DFT results

## intermetallic FePd4Zn in P4/mmm, +3.6% shear, axes [110] and [001]
mTASK results
remark: not the ground state
total magnetic moment per atom: 0.00 μ_B/atom

## intermetallic Mg4Sn3 in Immm, external pressure of 2 GPa
PBEsol results
density of states within about 0.2 eV of the Fermi energy: 0.394 states/eV per atom